Simulation summary

At the rev-vdW-DF2 level, single Mo atom on freestanding pristine monolayer NbS2 in the 1H phase (where it lands) shows an atoms-in-molecules (AIM) charge on Mo of 0.83 e, a d_min(Mo–S) of 2.24 angstrom and a d_min(Mo–Nb) of 2.89 angstrom.

At the r2SCAN+rVV10 level, Al_3 on H-terminated Si(100)-(2×1), one H per dimer atom (lowest form found, including any reaction with the surface) (remark: this method missed its lab check; it reacts with the surface, and a lower structure may well be missing) shows a binding energy per atom relative to isolated adatoms (positive = bound) of 1.25 eV, an excess energy per atom relative to the bulk metal of 1.24 eV and an Eb = (E_slab + n E_atom − E_cluster/slab)/n of 2.49 eV.

At the optB88-vdW//rev-vdW-DF2 level, CH2CNC adsorbed on Rh(111) (remark: the same calculation in rev-vdW-DF2 missed its lab check) shows a formation energy relative to CH4(g), NH3(g) and H2(g) of 4.30 eV.

At the HSE06 ΔSCF on r2SCAN+rVV10 geometries level, an N atom (bonded to 2 C and Hf, and to Hf of the surface; one of 2 alike) of intact adsorbed Hf(NEtMe)4 on hydroxylated m-HfO2(-111) with terminal and bridging OH coverages of 2.3 and 2.3 nm⁻² (coverage 0.76 per nm²) (remark: its lab check passed, but had no case like this) shows a N 1s binding energy (referenced to the vacuum level of the adsorbate-free surface, calibrated to one measured line) of 402.69 eV.

According to ωB97X-D3(BJ), gaseous FeOBr2⁺ (sextet, rearranged, cation of: dibromooxoiron) has a charge on the Fe atom from Hirshfeld population analysis (HPA) of 0.73 e, a charge on the O atom from Hirshfeld population analysis (HPA) of -0.19 e, a lowest Br Hirshfeld atomic charge of 0.08 e, a highest net charge on an individual bromine atom from Hirshfeld population analysis of 0.38 e, a Hirshfeld spin population on the Fe atom of 4.00 and a Hirshfeld spin population on the O atom of 0.35.

At the B2GP-PLYP-D3(BJ)//ωB97X-D3(BJ) level, the gas-phase dissociative electron attachment e⁻ + BMe2(StBu) → BMe2 + StBu⁻ (remark: not checked against measurements) shows a thermochemical onset at 0 K of 2.48 eV.

At the ωB97M-V//ωB97X-D3(BJ) level, gas-phase OH⁺ formation via e⁻ + SiF2(OH) → SiF2 + OH⁺ + 2e⁻ (remark: not checked against measurements) shows a thermochemical onset at 0 K of 16.17 eV.

At the r2SCAN level, tetragonal intermetallic LuZnSn2 in P4/nmm (r2SCAN structure) shows a ballistic conductance per unit area across the (001) plane of 0.413 ×10¹⁵ S/m², a ballistic conductance per unit area across the (100) plane of 0.595 ×10¹⁵ S/m², a ballistic conductance per unit area across the (110) plane of 0.551 ×10¹⁵ S/m², a ballistic conductance per unit area across the (101) plane of 0.572 ×10¹⁵ S/m² and a ballistic conductance per unit area across the (111) plane of 0.541 ×10¹⁵ S/m².

At the r2SCAN ΔSCF on r2SCAN+rVV10 geometries level, an N atom (bonded to 2 C and Hf, and to Al of the surface; one of 3 alike) of intact adsorbed Hf(NEtMe)4 on pristine (0001) facet of α-phase Al2O3 (coverage 0.73 per nm²) (remark: not checked against measurements) shows a XPS chemical shift of N 1s referenced to N bonded to 2 C and one Hf in TEMAHf vapor of 0.69 eV, a N 1s core-level shift in the initial-state approximation, referenced to N bonded to 2 C and one Hf in the free Hf(NEtMe)4 molecule of 1.36 eV and a N 1s core-level shift (final-state part only) vs. N bonded to 2 C and Hf in gas-phase tetrakis(ethylmethylamino)hafnium of -0.67 eV.

At the PBEsol level, an anatase cell of 16 TiO2 units in which yttrium replaces 1 of the titanium atoms and fluorine replaces 1 of the oxygen atoms (lowest arrangement found, stress-free, space group Pm, the ideal anatase cell's axes a ≤ b) (remark: not checked against measurements; the cell is polar, so this may be a frozen ferroelectric's response; includes local shifts around the defects) shows an ionic contribution to the polarization based on formal charges of 2.3 μC/cm2.

According to RPBE//rev-vdW-DF2, *AlBrI3 → *AlBrI2 + *I on Al3Ta(110) (Al-terminated) (remark: this method puts whole depositions too far uphill; a bond is so stretched that an adsorbate may be little more than its pieces) has an energy change of the surface reaction, each species adsorbed on its own of -0.93 eV.

According to r2SCAN+rVV10, Pca2₁ Hf0.75Zr0.25O2 with 3.12% Ba on cation sites, compensated by vacancies on 1.56% of O sites (stress-free, one quasi-random Hf23Zr8BaO63 cell) has a tr(ε^S)/3 (static, relative) of 22.2, a static dielectric constant along the long a axis at fixed strain of 19.9, a clamped static relative permittivity along b of 23.2 and a static relative permittivity εr along the polar c-axis at constant strain of 23.4.

According to transition-state theory on RPBE//r2SCAN+rVV10, the reaction PH3(g) → PH2* + H* (dissociative adsorption) at the two atoms of one dimer (bare Si and bare Si) on clean Si0.5Ge0.5(001)-2×1, strained to the lattice of Si (−2.0%) (2.36 nm² cell) (remark: r2SCAN+rVV10 missed its lab check on barriers; one random arrangement of the alloy) has a log10 of the number of barrier crossings per second per free site from the gas at 1 Torr, 400 °C of 1.1, a log10 of the number of barrier crossings per second per free site from the gas at 1 Torr, 600 °C of 1.4, a log10 of the number of barrier crossings per second per free site from the gas at 1 Torr, 800 °C of 1.7, a log10 of the number of barrier crossings per second per free site from the gas at 1 Torr, 1000 °C of 1.8, a common logarithm of the rate constant in s⁻¹ for the adsorbed reactant to cross the barrier at 400 °C of 6.9 and a common logarithm of the rate constant in s⁻¹ for the adsorbed reactant to cross the barrier at 600 °C of 8.2.

At the r2SCAN level, a Ga atom (bonded to 5 O; to 4 O without the defect; 3.67 Å from the defect) at an O vacancy (charge 0; the missing O was bonded to 3 Ga; nearest metals Ga at 1.6 Å, Ga at 1.6 Å, Ga at 1.9 Å, Ga at 3.4 Å and Ga at 3.5 Å) in Ga2O3 (amorphous) (remark: such values missed their lab check; a learned potential made the glass) shows a gallium-71 quadrupolar coupling C_Q of -33.3 MHz and a quadrupolar asymmetry of 0.67.

According to transition-state theory on ωB97M-V//r2SCAN+rVV10, the reaction N-AlMeCl* + NH3 → N-AlCl(NH2)* + CH4 (co-reactant's ligand exchange; following N-H* + AlMe2Cl → N-AlMeCl* + CH4; the grafted Al is bonded to one N and one NH2 of the surface) on AlN(10-10) with NH2 on every surface Al and H on every surface N, one per atom (0.93 nm² cell) (remark: r2SCAN+rVV10 missed its lab check on barriers) has a common logarithm of the rate constant in s⁻¹ for the adsorbed reactant to cross the barrier at 300 °C of -1.9 and a common logarithm of the rate constant in s⁻¹ for the adsorbed reactant to cross the barrier at 400 °C of 0.4.

According to scalar-relativistic ωB97M-V, an isolated neutral Mo–Hf atom pair (lowest electronic state found, relative to the separate atoms) (remark: not checked against measurements; lacks spin-orbit coupling, which matters here) has a V(r = 1.8 Å) of 0.814 eV, a V(r = 2 Å) of -1.663 eV and a V(r = 2.2 Å) of -1.861 eV.